| Compound | Method | Remark | Result |
|---|---|---|---|
| a-Si<sub>0.75</sub>B<sub>0.13</sub>Al<sub>0.12</sub>O<sub>1.46</sub>N<sub>0.28</sub> | r2SCAN with HSE06's shift | a learned potential made the glass | theoretical Tauc band gap 6.104 eV; n (λ = 633 nm) 1.535 |
| a-HfO<sub>2</sub>-Ta<sub>2</sub>O<sub>5</sub> (molar ratio 85.1:14.9) | r2SCAN with HSE06's shift | a learned potential made the glass | theoretical Tauc band gap 4.899 eV; n (λ = 633 nm) 2.144 |
| a-Si<sub>0.89</sub>Al<sub>0.11</sub>O<sub>0.25</sub>N<sub>1.13</sub> | r2SCAN with HSE06's shift | a learned potential made the glass | theoretical Tauc band gap 4.875 eV; n (λ = 633 nm) 1.967 |
| a-TiO<sub>2</sub>-TeO<sub>2</sub> (29 mol% TiO<sub>2</sub>, balance TeO<sub>2</sub>) | r2SCAN with HSE06's shift | a learned potential made the glass | theoretical Tauc band gap 3.662 eV; n (λ = 633 nm) 2.218 |
| a-Sb<sub>58</sub>S<sub>28</sub>Se<sub>9</sub>Ge<sub>5</sub> | r2SCAN with HSE06's shift | a learned potential made the glass; this method failed a lab check: Tauc gap, between like materials | theoretical Tauc band gap 0.434 eV |
| a-Se<sub>52</sub>As<sub>35</sub>Ge<sub>13</sub> | r2SCAN with HSE06's shift | a learned potential made the glass; this method failed a lab check: Tauc gap, between like materials | theoretical Tauc band gap 1.473 eV |
| a-TiO<sub>2</sub>-Al<sub>2</sub>O<sub>3</sub>-ZrO<sub>2</sub> (molar ratio 46.4:19:34.5) | r2SCAN with HSE06's shift | a learned potential made the glass | theoretical Tauc band gap 4.241 eV; n (λ = 633 nm) 2.134 |
| amorphous Sb49Si11Te40 | r2SCAN with HSE06's shift | a learned potential made the glass; this method failed a lab check: Tauc gap, between like materials | theoretical Tauc band gap 0.474 eV |